Zn2Sb2O7 (space group C2/c) | a learned potential, harmonic, on a structure that the potential relaxed and DFT didn't | lowest Γ-point optical phonon frequency from a machine-learned potential (negative if imaginary): 62 cm^-1 | highest zone-centre mode wavenumber from an ML force field neglecting LO/TO splitting: 972 cm^-1 | lowest vibrational wavenumber among modes that double the unit cell (machine-learned force field, negative when imaginary): -26 cm^-1 | frequency of the most unstable phonon mode with a machine-learned interatomic potential (negative, or 0 if all modes are stable): -26 cm^-1 | upper limit of the phonon spectrum predicted by an ML potential: 1031 cm^-1
ordered MgGe0.5Si0.5N2 (space group Pc) | a learned potential, harmonic, on a structure that the potential relaxed and DFT didn't | lowest Γ-point optical phonon frequency from a machine-learned potential (negative if imaginary): 179 cm^-1 | highest zone-centre mode wavenumber from an ML force field neglecting LO/TO splitting: 909 cm^-1 | lowest vibrational wavenumber among modes that double the unit cell (machine-learned force field, negative when imaginary): 137 cm^-1 | frequency of the most unstable phonon mode with a machine-learned interatomic potential (negative, or 0 if all modes are stable): 0 cm^-1 | upper limit of the phonon spectrum predicted by an ML potential: 1000 cm^-1 | mean phonon frequency ⟨ω⟩ (MLIP): 496 cm^-1